Calculated properties

Li3Te2 (P-3m1, No. 164) by DFT-LDA → formation energy from the elements -0.81 eV per atom
VW3 (Immm, No. 71) by SevenNet-0 (machine-learned potential) → formation energy from the elements -0.14 eV per atom
NbNiTa (Fmmm, No. 69) by r²SCAN+rVV10 → formation energy from the elements -0.21 eV per atom
Cu4Sn2Se3STe2 (P1) by r2SCAN meta-GGA → formation energy from the elements -0.28 eV per atom
NbRuIrMo (Pmmm) by RPA@r²SCAN → formation energy from the elements -0.24 eV per atom
GaIrRuV (F-43m, No. 216) by TM → formation energy from the elements -0.49 eV per atom
AsBa4BiO (I4mm, No. 107) by r2SCAN meta-GGA → formation energy from the elements -1.75 eV per atom
MoNV (P4/nmm, No. 129) by DFT (PBEsol) → formation energy from the elements -0.77 eV per atom
Rb2PbCl6 (Fm-3m) by DFT (PBEsol) → formation energy from the elements -1.36 eV per atom; vs measured: formation enthalpy = -1293 kJ/mol (single crystal, 298 K)
GeNiY (P6_3/mmc, No. 194) by HSE06 hybrid DFT → formation energy from the elements -0.82 eV per atom
Al7P5Sb2 (R3m, No. 160) by PET-OMat-S (machine-learned potential) → formation energy from the elements -0.42 eV per atom
NaScRuH6 (F-43m) by PET-OMAD-S (machine-learned potential) → formation energy from the elements -0.48 eV per atom
AsAuBa2 (R-3m, No. 166) by AM05 → formation energy from the elements -0.90 eV per atom
SSeZr (P3m1, No. 156) by MS-PBEl (remark: doubtful: it includes the strain energy of another functional's geometry) → formation energy from the elements -1.47 eV per atom
InLiSeTe (R3m, No. 160) by DFT (PBEsol) → formation energy from the elements -0.67 eV per atom
K3TaTe4 (I-43m, No. 217) by r2SCAN meta-GGA → formation energy from the elements -0.96 eV per atom